Simulation summary

formula, case, functional, remark, result
amorphous HfO2 with 6.7 OH per nm², "reaction Hf(NEtMe)4 → HfC12H32N4(H)* (in which the surface's O-H bond parts, with what it took from the surface in brackets; Hf(NEtMe)4 = tetrakis(ethylmethylamido)hafnium) at a full inhibitor layer of aniline (bound by aniline + OH* → C6H6N* + H2O; 4.2 per nm²), 1.19 nm² cell", r²SCAN+rVV10, "a surface atom is drawn up, over an unknown barrier; an unconfirmed saddle; one patch of a glass that a learned potential made", Bader charge of the reacting O atom at the transition state -1.25 e; Bader charge of the reacting H atom at the transition state 0.54 e; Bader charge of the reacting Hf atom at the transition state 2.39 e; Bader charge of the reacting N atom at the transition state -1.20 e
amorphous SiO2 with 4.1 OH per nm², "reaction O-H* + Ru(C6H6)(chd) → O-Ru(C6H6)(chd·H)* (Ru(C6H6)(chd) = (benzene)(1,3-cyclohexadiene)ruthenium) at a full inhibitor layer of acetic acid (bound by AcOH + OH* → C2H3O2* + H2O; 3.4 per nm²), less one molecule per cell,, 1.45 nm² cell", r²SCAN+rVV10, a spectator ligand has slipped on or left its metal; an unconfirmed saddle; one patch of a glass that a learned potential made; the slab has a lower form, Bader charge of the reacting O atom at the transition state -1.54 e; Bader charge of the reacting H atom at the transition state 0.31 e; Bader charge of the reacting Ru atom at the transition state 0.85 e; Bader charge of the reacting C atom at the transition state -0.17 e
hydroxylated α-Al2O3(0001) surface (15.3 bridging OH nm⁻²), "reaction O-H* + O-ZnEt* → (O)2Zn* + C2H6 (later ligand exchange; following O-H* + ZnEt2 → O-ZnEt* + C2H6; the grafted Zn is bonded to one O and two OH of the surface), periodic surface cell, 1.37 nm²", r²SCAN+rVV10, -, Bader charge of the reacting O atom at the transition state -1.52 e; Bader charge of the reacting H atom at the transition state 0.45 e; Bader charge of the reacting Zn atom at the transition state 1.27 e; Bader charge of the reacting C atom at the transition state -0.36 e
amorphous TiO2 with 4.1 OH per nm², "reaction RuCpEt(CO)2 → Ru(C5H5)Et(CO)* + CO (RuCpEt(CO)2 = dicarbonyl(cyclopentadienyl)(ethyl)ruthenium), 1.46 nm² cell", r²SCAN+rVV10, one patch of a glass that a learned potential made, Bader charge of the reacting O atom at the transition state -1.18 e; Bader charge of the reacting Ru atom at the transition state 0.86 e; Bader charge of the reacting C atom at the transition state 1.00 e
"a-Si2N2O surface with 1.7 NH2 nm⁻², 3.4 OH nm⁻² and 3.4 NH nm⁻²", "reaction O-H* + Si2H6 → O-SiH3* + SiH4, simulation cell cross-section 1.18 nm²", r²SCAN+rVV10, one patch of a glass that a learned potential made; the slab has a lower form, Bader charge of the reacting O atom at the transition state -1.57 e; Bader charge of the reacting H atom at the transition state 0.53 e
bare Ir(111), "reaction OMe* + H* → MeOH (ligand's removal by adsorbed hydrogen; following MeOH → OMe* + H*), 1.02 nm² cell", r²SCAN+rVV10, -, Bader charge of the reacting O atom at the transition state -0.98 e; Bader charge of the reacting H atom at the transition state 0.21 e